DFT results

Al substituting for Cu at the asymmetric 37° grain boundary (-4 -3 5)/(-1 0 1) in θ-CuAl2, lowest-energy candidate structure, antisites per unit area: 3.47 nm⁻² | GGA-PBEsol (remark: not checked against measurements) | average segregation energy per antisite atom relative to a substitutional site in bulk CuAl₂ (negative if bound) -0.52 eV